First-principles data

Pb(100)/SiS2(010) interface by r2SCAN+rVV10 (remark: this method failed a lab check: work of separation) => W_sep 0.211 J m-2
δ-NbN(100) on top of SrO2(001) by r2SCAN+rVV10 with HSE06 band edges (remark: this method failed a lab check: a barrier's change between two metals on one substrate) => n-type Schottky barrier 1.99 eV, p-type Schottky barrier 2.71 eV
ThN(100) on top of Ba3TiS5(001) by r2SCAN+rVV10 with HSE06 band edges (remark: this method failed a lab check: a barrier's change between two metals on one substrate) => n-type Schottky barrier 0.163 eV, p-type Schottky barrier 2.04 eV
Ti3C2Cl2 contact to 1L-α-In2Se3 (tetrahedral In down) by r2SCAN+rVV10 => unrelaxed separation energy per unit area 0.233 J m-2, vertical separation d_z at the interface 3.42 angstrom, contact work function 4.27 eV, shift of the vacuum level caused by the 2D overlayer 1.44 eV
Fm-3m ScSb(100) on P-3m1 Ag2F(10-10) by r2SCAN+rVV10 => W_sep 1.60 J m-2, shortest nearest-neighbor distance across the interface 1.98 angstrom, V_CPD -0.682 eV
Ba4As2O(001)/LaAsTe(001) interface by r2SCAN+rVV10 => W_sep 0.783 J m-2, shortest nearest-neighbor distance across the interface 3.07 angstrom, interface dipole -0.922 eV
BaSiF6(10-10) with an InOF(011) overlayer by r2SCAN+rVV10 with HSE06 band edges => band offset VBM(InOF) − VBM(BaSiF6) 2.46 eV, band offset CBM(InOF) − CBM(BaSiF6) -4.71 eV
SrNb4O6(001)/As2Se3(010) interface by r2SCAN+rVV10 (remark: this method failed a lab check: work of separation) => W_sep 0.947 J m-2